Computed values

Compound	Space group	System	Method	Ionisation energy [eV]
C10H8CdClN3O2	P-1, triclinic	(010) slab, terminated by Cl over 2 H, from the bulk band edges	r2SCAN+rVV10	6.68